First-principles data

We ran B2GP-PLYP-D3(BJ)//ωB97X-D3(BJ) on the gas-phase dissociative ionization e⁻ + LaCl3(OMe2) → LaCl2(OMe2)⁺ + Cl + 2 e⁻ (remark: not checked against measurements) and found that its thermochemical threshold Eth(0 K) is 10.63 eV.

We ran RPBE on substitutional Cl on the Al site at the Al3Sc(111)/Ti(0001) coincidence interface (1 solute per 0.87 nm², 1:4 surface unit cell match, twist angle 0°, Ti strain -1.6% and -1.6%) (remark: the same calculation in r2SCAN missed its lab check; an idealized interface, with no sites tried inside the Ti; the conductor would break within itself first) and found that its change in ideal work of separation per segregant atom, Rice-Wang thermodynamic model, segregant on the Al3Sc fracture surface (negative if embrittling) is -2.04 eV.

We ran r²SCAN-D4//PBE0-D3(BJ) on the gas-phase reaction Ru(CH3)Cp(CO)2 → RuCp(CO)2 + CH3 (remark: not checked against measurements) and found that its molar reaction enthalpy at 298 K is 216.2 kJ/mol.

We ran optB88-vdW//rev-vdW-DF2 on CH3CHCC adsorbed on Co/Si-terminated CoSi2(110) (remark: the same calculation in rev-vdW-DF2 missed its lab check) and found that its formation energy (reference species: CH4(g), H2(g)) is 4.55 eV.

When the reaction Si-H* + MoO2Cl2 → Si-(MoO2Cl2·H)* on Si(100)-2×1:H, with a single H on every dimer atom (A = 1.18 nm² per cell) is calculated with optB88-vdW//r²SCAN+rVV10 (remark: r2SCAN+rVV10 missed its lab check on barriers), the ETS relative to the separated reactants is 0.16 eV.

We ran rev-vdW-DF2 on the reaction cyclo[CCH(O)CH2CH2CCHCH2CH2]* + O* → cyclo[CCH(O)CH2CH2CCHCH2CH]* + OH* on Ru(0001) (remark: not checked against measurements) and found that its ΔEr (each adsorbed species calculated separately) is 0.43 eV.

We ran rev-vdW-DF2 on r²SCAN+rVV10 geometries on Pb adatom on free-standing graphene with a hexavacancy (one six-membered ring missing) whose 6 rim atoms are replaced by O (remark: the same calculation in r2SCAN+rVV10 missed its lab check) and found that its E_bind at the most favourable binding site, free-atom reference, positive when bound is 0.92 eV and its ΔE at the most stable site, relative to an adatom on the defect-free sheet is -0.45 eV.

When AlMe adsorbed on hydroxylated α-Al2O3(0001), with 15.3 bridging OH per nm² (coverage 0.73 per nm², intact) is calculated with r²SCAN+rVV10 (remark: at best metastable, as a reacted form is lower in r2SCAN+rVV10; a bond of the surface opens), the shortest interfacial Al-O bond, adsorbate Al to substrate O is 2.05 Å, the largest change in Al-C bond length on adsorption is 0.050 Å and the largest change in C-H bond length on adsorption is 0.004 Å.

We ran r²SCAN with semicore states on an O atom (bonded to 2 In, 1 Ga and 1 Zn at 1.89 to 2.43 Å) in melt-quenched amorphous InGaZnO4 (quench rate 3 K/ps) (defect-free quenched configuration #5) (remark: such values missed their lab check; a learned potential made the glass) and found that its NQCC C_Q for ¹⁷O is 3.10 MHz.

When an isolated pair of neutral Be and Cu atoms (lowest electronic state found) is calculated with scalar-relativistic r²SCAN, the energy of the second-lowest electron configuration found relative to the lowest at r = 0.4 Å is 0.32 eV, the energy of the second-lowest electron configuration found relative to the lowest at r = 0.45 Å is 0.34 eV, the energy of the second-lowest electron configuration found relative to the lowest at r = 0.5 Å is 0.33 eV, the energy of the second-lowest electron configuration found relative to the lowest at r = 0.6 Å is 0.06 eV, the energy of the second-lowest electron configuration found relative to the lowest at r = 0.7 Å is 0.73 eV and the energy of the second-lowest electron configuration found relative to the lowest at r = 0.8 Å is 0.22 eV.

We ran r²SCAN+rVV10 on SiH3Cl adsorbed on Ge(100)-p(2×2) (bare surface, buckled dimers) (A = 1.28 nm² per cell) and found that its adsorption energy for molecular (undissociated) adsorption, negative if favourable is -0.45 eV.

When NaCl-type ZnO with Ca substituting 50% of the cations (zero stress, one Zn24Ca24O48 special quasirandom structure (SQS)) is calculated with r²SCAN+rVV10, the mean Bader charge on Zn atoms is 1.27 e, the mean Bader charge on Ca atoms is 1.52 e and the mean Bader charge on O atoms is -1.40 e.